Calculated properties

CsLu2Cu3Se5 in No. 63, (010)-oriented surface
functional: DFT-r2SCAN
surface energy: 0.3 J/m2

Bi(N3)3 in P-1
functional: r2SCAN+rVV10
density: 4.14 g/cm³
energy above competing phases: 567 meV/atom
cohesive energy: 4.05 eV/atom